Computed values

Sr2Mg5In3 (C222) / r2SCAN / density of states within about 0.4 eV of the Fermi level 0.432 states/eV per atom
La5Pd2Au (I4/mcm), neutral Pd vacancy, 32-atom cell / r2SCAN / density of states within about 0.4 eV of the Fermi level 1.106 states/eV per atom
Ti3SnC (Pm-3m) / HSEsol / volume 15 Å³/atom
orthorhombic Hg2CdSeTe2 (Cmc21) / r2SCAN+D4 (remark: doubtful: it includes the strain energy of another functional's geometry) / formation energy -0.3 eV/atom